{"compound": "Co", "space_group": "Fm-3m, No. 225", "system": "Ti_Co + O_i defect complex, N = 108 sites, r = 3.96 Å, 1 common host neighbour, neighbours of O: 6 Co, moments aligned antiparallel", "method": "r2SCAN meta-GGA", "nearest O–Co separation [angstrom]": 1.91}